{"compound": "Al3GaMn2Ti2", "space_group": "I4mm", "method": "GGA-PBEsol", "electronic DOS in a window of about ±0.4 eV centered on the Fermi energy [states/eV per atom]": 0.722, "spin polarization P close to the Fermi level [%]": -15.53, "GH [GPa]": 79.71, "Young's modulus (Voigt–Reuss–Hill average) [GPa]": 198.9, "maximum phonon frequency at Γ (simulation cell) [1/cm]": 346.7, "maximum site-projected spin moment [Bohr magnetons]": 2.311}
{"compound": "Ca3Pb6BiSb2", "space_group": "C2/m", "method": "TM", "electronic DOS in a window of about ±0.4 eV centered on the Fermi energy [states/eV per atom]": 0.517}
{"compound": "Si7Sn5", "space_group": "Cm", "system": "P = 1.5 GPa", "method": "GGA-PBEsol", "electronic DOS in a window of about ±0.4 eV centered on the Fermi energy [states/eV per atom]": 0.136}
{"compound": "Al2Pd", "space_group": "Fm-3m", "method": "HSE03", "electronic DOS in a window of about ±0.4 eV centered on the Fermi energy [states/eV per atom]": 0.363}
{"compound": "MgLaY", "space_group": "I4mm", "system": "+2.25% shear strain between [110] and [001]", "method": "rVV10", "electronic DOS in a window of about ±0.4 eV centered on the Fermi energy [states/eV per atom]": 1.243}
{"compound": "Sc4TiVNi6", "space_group": "C2/m", "system": "at 15 GPa", "method": "BEEF-vdW", "electronic DOS in a window of about ±0.4 eV centered on the Fermi energy [states/eV per atom]": 0.982}
{"compound": "CdPt", "space_group": "P4/mmm", "method": "DFT-LDA", "electronic DOS in a window of about ±0.4 eV centered on the Fermi energy [states/eV per atom]": 0.257, "maximum phonon frequency at Γ (simulation cell) [1/cm]": 190.7}
{"compound": "MoNb2P6V2W", "space_group": "R3", "method": "HSE06 hybrid DFT", "electronic DOS in a window of about ±0.4 eV centered on the Fermi energy [states/eV per atom]": 0.369, "maximum phonon frequency at Γ (simulation cell) [1/cm]": 455.4}
{"compound": "C2CrN4Nb4V", "space_group": "Cm", "system": "(100) in-plane biaxial strain of -3%", "method": "r2SCAN meta-GGA", "electronic DOS in a window of about ±0.4 eV centered on the Fermi energy [states/eV per atom]": 0.340, "E_strained − E_unstrained [meV per atom]": 43.30, "mean in-plane stress (negative in compression) [GPa]": -23.63}
{"compound": "Ga2SbTe3Se", "space_group": "Cm", "method": "HSE06 hybrid DFT", "electronic DOS in a window of about ±0.4 eV centered on the Fermi energy [states/eV per atom]": 0.373}
{"compound": "I2PdTe", "space_group": "P21/m", "method": "rVV10", "electronic DOS in a window of about ±0.4 eV centered on the Fermi energy [states/eV per atom]": 0.265}
{"compound": "Al3As2Ga4N5", "space_group": "Cm", "method": "DFT-LDA", "electronic DOS in a window of about ±0.4 eV centered on the Fermi energy [states/eV per atom]": 0.074}
{"compound": "CuO5Sr3Zn", "space_group": "Imm2", "method": "GGA-PBEsol", "electronic DOS in a window of about ±0.4 eV centered on the Fermi energy [states/eV per atom]": 0.078, "GH [GPa]": 58.26, "Young's modulus (Voigt–Reuss–Hill average) [GPa]": 148.3, "maximum phonon frequency at Γ (simulation cell) [1/cm]": 534.9, "νH": 0.273, "longitudinal sound velocity vl (polycrystalline) [km s⁻¹]": 5.759}
{"compound": "Co6Pd3Rh", "space_group": "Amm2", "method": "GGA-PBEsol", "electronic DOS in a window of about ±0.4 eV centered on the Fermi energy [states/eV per atom]": 1.180, "spin polarization P close to the Fermi level [%]": -48.19, "GH [GPa]": 99.83, "Young's modulus (Voigt–Reuss–Hill average) [GPa]": 261.1, "maximum phonon frequency at Γ (simulation cell) [1/cm]": 262.2, "maximum site-projected spin moment [Bohr magnetons]": 1.887}
{"compound": "Cd2Cu4S3Se3", "space_group": "P3m1", "method": "rVV10", "electronic DOS in a window of about ±0.4 eV centered on the Fermi energy [states/eV per atom]": 0.718}
{"compound": "Hf2ZrS2Te4", "space_group": "C2/m", "method": "r2SCAN meta-GGA", "electronic DOS in a window of about ±0.4 eV centered on the Fermi energy [states/eV per atom]": 0.177}
{"compound": "1T-manganese diselenide", "method": "HSE06 hybrid DFT", "electronic DOS in a window of about ±0.4 eV centered on the Fermi energy [states/eV per atom]": 0.239, "spin polarization P close to the Fermi level [%]": 89.24, "maximum site-projected spin moment [Bohr magnetons]": 3.773, "measured": "MnSe2 (cubic, Pa-3): ordered moment 5 μB (for Mn, 4.2 K)"}
{"compound": "AlCdOSb", "space_group": "Cm", "method": "vdW-DF3-opt1", "electronic DOS in a window of about ±0.4 eV centered on the Fermi energy [states/eV per atom]": 0.170}
{"compound": "Ca4N4SSe", "space_group": "C2", "method": "PBEsol+D3(BJ)", "electronic DOS in a window of about ±0.4 eV centered on the Fermi energy [states/eV per atom]": 0.497, "ΔE_mix vs. C2/c Ca2N2S and C2/c Ca2N2Se [meV per atom]": 3.468}
{"compound": "Mn6Nb2TaV3", "space_group": "Cmmm", "method": "r2SCAN meta-GGA", "electronic DOS in a window of about ±0.4 eV centered on the Fermi energy [states/eV per atom]": 0.376, "maximum phonon frequency at Γ (simulation cell) [1/cm]": 355.9, "ΔE_mix vs. P4/mmm NbVMn2 and P4/mmm TaVMn2 [meV per atom]": 0.472}
{"compound": "Pt2InF8", "space_group": "C2/m", "method": "r2SCAN meta-GGA", "electronic DOS in a window of about ±0.4 eV centered on the Fermi energy [states/eV per atom]": 0.230}
{"compound": "γ′-Fe4N", "space_group": "Pm-3m", "method": "MS-B86bl", "electronic DOS in a window of about ±0.4 eV centered on the Fermi energy [states/eV per atom]": 0.751, "spin polarization P close to the Fermi level [%]": -68.75, "maximum site-projected spin moment [Bohr magnetons]": 3.022, "measured": "ordered moment 3 μB (for Fe, corner site, approximate)"}
{"compound": "AsS2Y3", "space_group": "P-3m1", "method": "optB86b-vdW", "electronic DOS in a window of about ±0.4 eV centered on the Fermi energy [states/eV per atom]": 0.386}
{"compound": "Al4PdPt", "space_group": "P4/mmm", "method": "HSEsol", "remark": "doubtful", "electronic DOS in a window of about ±0.4 eV centered on the Fermi energy [states/eV per atom]": 0.342}